## CH8N4O4S [#2]
r2SCAN+D3(BJ) results
remark: doubtful
directionally averaged hole effective mass (harmonic mean): 4.939 mₑ

## beta-Mn-type Mo3Al2C, +1.6% [111] uniaxial strain
r2SCAN meta-GGA results
a: 6.875 Å
density: 7.233 g/cm³
average distance from each atom to its closest neighbor: 2.286 Å
shortest Al–X distance (X in the first shell): 2.550 Å
mean ε_trans: -0.401 %
experimental value: unstrained Mo3Al2C (β-Mn type, P4132): a = 6.863 Å (polycrystal)